EuYbH₂Br₂ (P4mm)
functional: HSE06
computed least direct gap: 2.54 eV

Rh₄Zn₅Ge (C2/m)
functional: r2SCAN
permittivity at 633 nm (ε1): -1.6
permittivity at 633 nm (ε2): 18

Ga₅Al (Cmmm)
functional: r2SCAN
mean Bader basin volume (Ga): 18.0 Å³
mean Bader basin volume (Al): 14.3 Å³

TbAl₂Si₂ (P3̄m1)
functional: r2SCAN
reflectance (450 nm): 48 %
reflectance (550 nm): 46 %
reflectance (633 nm): 45 %
reflectance (650 nm): 45 %

RbNaAgSb (P2₁/m)
functional: r²SCAN+rVV10 shifted to the HSE06 gap
refractive index at 589 nm (at 22° from a): 3.00
refractive index at 589 nm (along b): 3.48
refractive index at 589 nm (at 38° from c): 4.03

ruthenium monosilicide (P2₁/c)
functional: r2SCAN
elastic constant (C46): -7.2 GPa

KCe₂Cl₆ (C2/c)
functional: r²SCAN+U
mean Bader charge (K): 0.89 e
mean Bader charge (Ce): 1.88 e
mean Bader charge (Cl): -0.78 e

AgCrF₆ (P1̄)
functional: r²SCAN+U
mean electron mass: 5.70 m_e

Sc₃As (Pnma)
functional: r2SCAN
unscreened plasma energy of free electrons: 1.13 eV
least unscreened plasma energy over polarisations: 0.92 eV
lowest plasmon: 15.60 eV
plasmonic quality −ε1/ε2 at 633 nm: 0.00
sunlight absorbed by an opaque piece: 51 %
daylight through a 10 nm film: 38 %

K3Hg11 (Immm)
functional: r2SCAN
electrons per atom (filled shells, K 3p): 6.0
band centre from the Fermi level (filled shells, K 3p): -15.35 eV
electrons per atom (filled shells, Hg 5d): 10
band centre from the Fermi level (filled shells, Hg 5d): -7.42 eV

C₁₂H₁₃NO₄S (P1̄)
functional: r²SCAN+rVV10
computed least direct gap: 3.58 eV

SrPd₅Sb₃ (Cmcm)
functional: r2SCAN
resistivity times mean free path along worst axis: 35.9 ×10⁻¹⁶ Ω m²

FrUSbO₆ (Imma)
functional: HSE06
computed least direct gap: 3.30 eV
computed band gap with spin-orbit coupling: 3.21 eV
computed least direct gap with spin-orbit coupling: 3.21 eV

Ca2MgPd3As4 (P-4m2)
functional: r2SCAN
nearest neighbours (Pd–As): 2.48 Å
nearest neighbours (Mg–As): 2.65 Å
nearest neighbours (Ca–As): 3.23 Å

Ba₃Ca₂ (Cmcm)
functional: r2SCAN
nearest neighbours (Ca–Ca): 4.18 Å
nearest neighbours (Ba–Ca): 4.22 Å

Sr2Ag4Ga3Ge (P-4m2)
functional: r2SCAN
resistivity times mean free path along worst axis: 57.7 ×10⁻¹⁶ Ω m²

sodium yttrium bromide (P2₁/c)
functional: r²SCAN+rVV10
electrons per atom (filled shells, Y 4d): 1.7
electrons per atom (filled shells, Br 4p): 5.6
band centre from the valence band top (filled shells, Br 4p): -1.16 eV

K2MnSe2 (Ibam)
functional: r²SCAN+rVV10
bulk over shear modulus: 2.47
longitudinal sound speed: 3.49 km/s
transverse sound speed: 1.79 km/s
mean sound speed: 2.01 km/s
Debye temperature: 194 K
minimum lattice thermal conductivity: 0.41 W/(m K)

SrCuSn (P6̄m2)
functional: r2SCAN
permittivity at 633 nm (ε1): -6.2
permittivity at 633 nm (ε2): 18

Nb₄CuSi (P4/mcc)
functional: r2SCAN
resistivity times mean free path along worst axis: 20.7 ×10⁻¹⁶ Ω m²

C₁₀H₈Hg₂N₆S₄ (C2/c)
functional: r²SCAN+rVV10
electron mass (at 10° from the normal to the ab plane): 1.1 m_e
electron mass (along b): 3.1 m_e
electron mass (at 10° from a): 8.7 m_e

TiNiPd2Pt2 (Pmc21)
functional: r2SCAN
magnetisation: 0.067 T
spin polarisation at Fermi level: -38 %

Sr₂MgCu₂Zn (Ibam)
functional: r2SCAN
interband ε2 (0.5 eV): 74
interband ε2 (0.75 eV): 33
interband ε2 (1 eV): 28
interband ε2 (1.25 eV): 22
interband ε2 (1.5 eV): 20
interband ε2 (2 eV): 14

ScPdZnIn (F4̄3m)
functional: r2SCAN
absorption of a small sphere in water (400 to 700 nm): 19 μm²/μm³
absorption of a small sphere in water (700 to 1350 nm): 4.1 μm²/μm³

K₃Na₃CrBr₈ (C2/m)
functional: r²SCAN+U+rVV10
energy above hull: 29 meV/atom
density: 3.14 g/cm³

Pd8Cu2Te (C2/m)
functional: r2SCAN
nearest neighbours (Pd–Cu): 2.54 Å
nearest neighbours (Pd–Te): 2.67 Å

BiMg₂O₄ (Fd3̄m)
functional: r2SCAN
shear modulus: 43.9 GPa
Young's modulus: 119 GPa
Poisson ratio: 0.35
density: 6.19 g/cm³
hydrostatic bulk modulus: 134 GPa
universal anisotropy index: 0.63

Ca₇Si₃N₂ (P2/m)
functional: r2SCAN
mean Bader basin volume (Ca): 14.5 Å³
mean Bader basin volume (Si): 41.5 Å³
mean Bader basin volume (N): 19.3 Å³

Na₂Tl₂CoF₆ (C2/m)
functional: r²SCAN+U
other spins edge below the valence band top: 0.40 eV
other spins edge above the conduction band bottom: 0.02 eV

NbAsTe (Immm)
functional: r2SCAN
nearest neighbours (As–As): 2.64 Å
nearest neighbours (Nb–As): 2.70 Å
nearest neighbours (Nb–Te): 2.94 Å

Sc₂Ag₄In (R3̄m)
functional: r2SCAN
volume: 19.2 Å³/atom

BaZn₂In₂ (I4/mmm)
functional: r2SCAN
states at the Fermi level per eV per atom of its element (Ba 5d): 0.66
states at the Fermi level per eV per atom of its element (Zn 3d): 0.010
states at the Fermi level per eV per atom of its element (In 5s): 0.056
states at the Fermi level per eV per atom of its element (In 5p): 0.47